First-principles data

Calculations on NbCo<sub>2</sub>Zn (space group Fm-3m, cubic) with PET-OMat-S (machine-learned potential) yield an enthalpy of formation of -0.17 eV atom⁻¹.
Calculations on TiSi2C3 (space group P63mc) with SOGGA11 yield an enthalpy of formation of -0.26 eV atom⁻¹.
Calculations on PrRhSi (space group P4/nmm, tetragonal) with GGA-PBEsol yield an enthalpy of formation of -0.95 eV atom⁻¹.
With HSE, we obtain for WIr<sub>2</sub>Ni (space group I4/mmm, tetragonal) an enthalpy of formation of -0.25 eV atom⁻¹.
Calculations on Sc5InAlN7 (space group R3m) with HSE (remark: doubtful: it includes the strain energy of another functional's geometry) yield an enthalpy of formation of -1.59 eV atom⁻¹.
Calculations on Sn<sub>3</sub>Si<sub>2</sub>Ge<sub>4</sub>C<sub>3</sub> (space group Cm, monoclinic) with HSE yield an enthalpy of formation of 0.43 eV atom⁻¹.
Calculations on HfZr<sub>2</sub>TaN<sub>4</sub> (space group P3m1, trigonal) with HSE yield an enthalpy of formation of -1.61 eV atom⁻¹.
With optB88-vdW, we obtain for AuLi2PSe4 (space group I-42m) an enthalpy of formation of -0.48 eV atom⁻¹.
With SevenNet-l3i5 (machine-learned potential), we obtain for Mo<sub>2</sub>Al<sub>3</sub> (space group C2/m, monoclinic) (remark: doubtful: it relaxed to a cell whose proportions differ from the given one's by over 8%) an enthalpy of formation of -0.25 eV atom⁻¹.
Calculations on Ca<sub>2</sub>MoInN (space group P4/mmm, tetragonal) with optB86b-vdW (remark: doubtful: it includes the strain energy of another functional's geometry) yield an enthalpy of formation of -0.46 eV atom⁻¹.
Calculations on TaMoPd<sub>2</sub> (space group Cmmm, orthorhombic) with GGA-PBEsol yield an enthalpy of formation of -0.19 eV atom⁻¹.
Calculations on Pb4Si3C (space group P3m1) with MS2 yield an enthalpy of formation of 0.90 eV atom⁻¹.
Calculations on SnGeTiO<sub>6</sub> (space group P312, trigonal) with r²SCAN yield an enthalpy of formation of -2.28 eV atom⁻¹.
Calculations on Hf<sub>4</sub>Nb<sub>4</sub>NiPd<sub>3</sub> (space group I4mm, tetragonal) with rMS-RPBEl (remark: doubtful: it includes the strain energy of another functional's geometry) yield an enthalpy of formation of -0.39 eV atom⁻¹.
With LDA, we obtain for CuPSe (space group Pmn2<sub>1</sub>, orthorhombic) an enthalpy of formation of -0.04 eV atom⁻¹.
With LDA, we obtain for Sn3S3Se2Te (space group R3) an enthalpy of formation of -0.35 eV atom⁻¹.
Calculations on Zr<sub>6</sub>PtBi<sub>2</sub> (space group P-62m, hexagonal) with GGA-PBEsol yield an enthalpy of formation of -0.57 eV atom⁻¹.
Calculations on Ba2ErPO6 (space group Fm-3m) with MACE-MPA-0 (machine-learned potential) yield an enthalpy of formation of -2.86 eV atom⁻¹.
With HSE, we obtain for LiPt<sub>2</sub>Au<sub>9</sub> (space group P-3m1, trigonal) an enthalpy of formation of -0.12 eV atom⁻¹.
With r²SCAN, we obtain for HgZn<sub>3</sub>SeTe<sub>3</sub> (space group R3m, rhombohedral) an enthalpy of formation of -0.49 eV atom⁻¹.
With SCAN, we obtain for PdTeSe<sub>4</sub> (space group P2/m, monoclinic) (remark: doubtful: it includes the strain energy of another functional's geometry) an enthalpy of formation of -0.15 eV atom⁻¹.
Calculations on MoAu<sub>3</sub> (space group P6<sub>3</sub>/mmc, hexagonal) with PBEsol+SOC (remark: doubtful: it includes the strain energy of another functional's geometry) yield an enthalpy of formation of 0.34 eV atom⁻¹.
With GGA-PBEsol, we obtain for Hf<sub>3</sub>VCN<sub>2</sub> (space group I4mm, tetragonal) an enthalpy of formation of -1.17 eV atom⁻¹.
Calculations on In<sub>4</sub>AlSb<sub>3</sub>As<sub>2</sub> (space group Imm2, orthorhombic) with GGA-PBEsol yield an enthalpy of formation of -0.12 eV atom⁻¹.
With PBEsol+D3, we obtain for Hg<sub>3</sub>Se<sub>2</sub>Te (space group P3m1, trigonal) an enthalpy of formation of -0.15 eV atom⁻¹.
Calculations on TiS<sub>3</sub> (space group Cmcm, orthorhombic) with r2SCAN+D3(BJ) yield an enthalpy of formation of -1.24 eV atom⁻¹.
Calculations on AgN2SiTi4 (space group P-6m2) with PET-OMat-S (machine-learned potential) yield an enthalpy of formation of -1.10 eV atom⁻¹.
With LDA, we obtain for Hg<sub>3</sub>S<sub>2</sub>Te (space group P6<sub>3</sub>mc, hexagonal) (remark: doubtful: it includes the strain energy of another functional's geometry) an enthalpy of formation of -0.19 eV atom⁻¹.
With LDA, we obtain for ZnCd<sub>4</sub>S<sub>2</sub>Te<sub>3</sub> (space group R3m, rhombohedral) an enthalpy of formation of -0.47 eV atom⁻¹.
Calculations on MgHg<sub>4</sub>S<sub>5</sub> (space group R3m, rhombohedral) with r²SCAN yield an enthalpy of formation of -0.51 eV atom⁻¹.
Calculations on the cadmium nickel gold nitride CdNi2AuN (space group P4/mmm) with HSE yield an enthalpy of formation of 0.16 eV atom⁻¹.
Calculations on MAX-phase Mo<sub>2</sub>GaC with LDA (remark: doubtful: it includes the strain energy of another functional's geometry) yield an enthalpy of formation of -0.18 eV atom⁻¹.